First-principles data

formula	symmetry	system	method	remark	result
attack by H2O2, with retention of its O–O bond, that ruptures the Al–O bond of an AlF2(H2O)-OAl(OH)2(H2O) cluster representing Al2O3 in aqueous medium	-	3 further explicit waters, etchant at 1 mol/L, a path on which the metal first binds the new group	ωB97M-V/SMD//B3LYP-D4	this method missed its lab check; includes the metal's uptake of water; the metal may hold too few waters; forms with a further bridge, which can be much lower, were left out	ΔG(separated reactants → product complex) at 25 °C -2.0 kJ mol⁻¹
one Re atom on free-standing monolayer 1T-HfSe2 with one Se vacancy in the upper face	-	where it lands from above	r2SCAN+rVV10	this method missed its lab check	out-of-plane position relative to the sheet center plane 1.65 Å
a-InGaZnO (In:Ga:Zn = 3:1:1)	-	O atom (neighbours Zn at 1.96 Å (which has 4 O), In at 2.13 Å (6 O), In at 2.13 Å (6 O), In at 2.18 Å (6 O)), defect-free, quenched sample 6, 1 eV broadening, energy scale calibrated to ZnO's measured peak	LAK with a full core hole on r2SCAN geometries	such values missed their lab check; a learned potential made the glass	O K-edge XANES onset energy at σ = 0.25 Mb 532.01 eV; E_centroid (O K-edge XAS, 528–548 eV) 538.55 eV; energy position of peak 1 of 2 in the O K-edge X-ray absorption near-edge structure 533.8 eV; position of the 2nd of 2 oxygen K-edge absorption peaks 538.1 eV
cassiterite (stannic oxide)	-	point defect Mo_Sn, charge +1, spin 1/2, about D2h symmetry, nucleus: Sn with 6 O at 2.05 to 2.10 Å, 3.21 Å from the atom with the most spin, mean of 2 alike	PBEsol on HSE06 geometries	the isotropic part lacks core polarization	isotropic ¹¹⁹Sn hyperfine coupling constant A_iso -1839 MHz; A_dip(¹¹⁹Sn) (A∥ = A_iso + 2A_dip) -14.5 MHz
hydroxylated α-cristobalite SiO2(101) (single silanols, 4.9 OH/nm²)	-	band of the C-H stretch of CH bonded to two C and Ir (4 modes per cell) at the reacting site after the step O-H* + Ir(MeCp)(chd) → O-Ir(chd)* + MeCpH (chd = 1,3-cyclohexadiene), 1.6 nm² cell	DFT-PBEsol	not checked against measurements; the product may have lower forms	IR intensity per cell with the field normal to the surface 4.4 km/mol
ordered Hf0.5Zr0.5O2	Pc, No. 7	nearest-neighbor Ga_Hf–W_Hf pair, polar orthorhombic phase, Hf and Zr in alternate (001) planes, charge -2, spin 3/2, about C1 symmetry, nucleus: Ga with 6 O at 1.93 to 2.19 Å, part of the defect, 3.52 Å from the atom with the most spin	DFT-HSE06	the sign means little, as η is near 1	CQ(⁶⁹Ga) 10.3 MHz; quadrupolar asymmetry parameter ηQ 0.93
tetragonal SrTiO3	I4/mcm	Tc on Ti's site, charge +2, spin 1/2, about C1 symmetry, nucleus: O with 1 Tc at 1.97 Å, 1 Ti at 1.98 Å and 2 Sr at 2.71 to 2.75 Å, 1.97 Å from the atom with the most spin	r2SCAN on HSE06 geometries	some of the distortion may be the host's own; in a test radical the isotropic part was over 25% off the all-electron value	Fermi contact hyperfine coupling a_iso of ¹⁷O -6.03 MHz; electron–nuclear dipolar coupling constant T for ¹⁷O (A∥ = A_iso + 2T) -8.56 MHz
monoclinic IGZO (InGaZnO4)	P2/m, No. 10	nearest-neighbor Li_Zn–Li_Zn pair, with its cations ordered, net spin 0 μB at charge 0 and 1 μB at charge -1, in a metastable form at charge -1	DD-r2SCAN	one vibration describes it poorly; such values missed their lab check	ħΩ (charge 0, 0/-1 configuration coordinate) 76 meV; ħΩ (charge -1, 0/-1 configuration coordinate) 44 meV
SiO2 on Si0.75Ge0.25(110) pseudomorphic to Si	-	O atom (bonded to 2 Si at 1.61 Å with an angle of 146°; 3.5 Å from the defect's centre; 5.0 Å into the amorphous SiO2 from the interface) at an O vacancy (charge 0; 3.4 Å into the amorphous SiO2 from the interface) in a stack	HSE06 ΔSCF	atoms' shifts narrowly missed their lab check; one small model of the interface	oxygen 1s binding energy minus its average over the interior of the amorphous SiO2 lacking the defect -0.19 eV
dissociation of adsorbed AlH2Cl into adsorbed AlHCl and H on the Al/Ru-terminated RuAl(110) surface	-	-	rev-vdW-DF2	this method puts whole depositions too far uphill	reaction energy relative to isolated adsorbed species, without coadsorbate interactions 0.02 eV
2H-molybdenum(IV) sulfide	-	nearest-neighbor Ti_Mo–H_i pair, 2H polytype, at the measured lattice, charge -1, Cs symmetry, local vibrational mode: the 2nd highest of 3, a bend or wag of H across its bond to S	DFT-r2SCAN	the structure may be metastable in r2SCAN	Δω_harm (³²S → ³⁴S, one S at 1.35 Å from the defect H atom) -3.0 1/cm
an extra Ir atom in borophosphosilicate glass with three B and two P to 14 Si	-	charge +3, Fermi level at mid-gap, mean over cells' lowest sites	DFT-r2SCAN	not checked against measurements; the glass is a bond-switching model	solution energy with bulk iridium as the reference state 10.37 eV; solution energy (atomic Ir reference) 3.27 eV
a-InGaZnO (In:Ga:Zn = 1:2:1)	-	Ga atom (bonded to 5 O; 3.17 Å from the defect) at interstitial H (charge +1; as a hydroxyl; nearest metals Ga at 2.4 Å, Ga at 2.5 Å, Zn at 2.9 Å, In at 3.1 Å and Ga at 3.2 Å)	HSE06 on r2SCAN geometries	such values missed their lab check; a learned potential made the glass	C_Q (e²qQ/h) of ⁷¹Ga -22.6 MHz
amorphous Ga-Zn oxide (Ga:Zn = 1:1)	-	O atom (neighbours Ga at 1.87 Å (which has 4 O), Ga at 1.88 Å (3 O), Ga at 1.91 Å (4 O); 3.26 Å from the defect) at an O vacancy holding one H (charge 0; as H on metal; the missing O was bonded to 1 Ga and 2 Zn; nearest metals Zn at 1.6 Å, Ga at 1.9 Å, Zn at 1.9 Å, Ga at 3.3 Å and Ga at 3.4 Å)	DFT-r2SCAN	a learned potential made the glass; this form is never the stable one in HSE06	s-orbital spin population in the atom's PAW sphere 0.013 electrons; np↑ − np↓ within the atomic PAW sphere 0.058 electrons
aqueous [WO(C2H3O2)(OH)2(H2O)2] complex	-	octahedral, doublet, ligand bound by 1 carboxyl O; ligand, in any protonation state: acetate	ωB97M-V/SMD//B3LYP-D4 with 12 explicit outer waters	-	intrinsic atomic orbital charge summed over the explicit outer waters 0.05 e
SiH2Cl2* → SiH2Cl* + Cl* step on a RhSi(011) surface (MnP type, b < a < c) terminated by Si and precovered with 12.6 Si atoms per nm²	-	1.58 nm² cell	optB88-vdW//rev-vdW-DF2	not checked against measurements; the surface itself rearranges; the search may have missed a lower arrangement of the layer	reaction energy relative to isolated adsorbed species, without coadsorbate interactions -0.84 eV